Computed values

silicon (001) (clean, 2x1 reconstruction), band of the scissor of PH2 bonded to Si (one mode per cell) at the reacting site after the step PH3(g) → PH2* + H* (at the two atoms of one dimer (bare Si and bare C)), cell area 2.4 nm² by GGA-PBEsol (remark: not checked against measurements; the product may have lower forms) → IR intensity per cell with the field normal to the surface 1.7 km/mol